DFT results

Mg4Sb2O9 [P-3c1] was studied in HSE06, where its calculated band gap equals 4.82 eV.
Within r²SCAN, Ca3Pt2Ga2 [Pbcm] is found to have a net moment of 0.00 μB/atom.